DFT results

1. YPd3Au4 (Immm, orthorhombic): r2SCAN meta-GGA product of resistivity and electron mean free path along the least favourable axis 26.9 ×10⁻¹⁶ Ω m²
2. C39H31NO4S (P1, triclinic): r2SCAN+rVV10 number of 2p electrons per carbon atom in filled states 2.8, band center ε_2p − E_VBM of occupied C states -5.02 eV, number of 1s electrons per hydrogen atom in filled states 0.7, band center ε_1s − E_VBM of occupied H states -5.91 eV, number of 2p electrons per oxygen atom in filled states 4.6, band center ε_2p − E_VBM of occupied O states -4.18 eV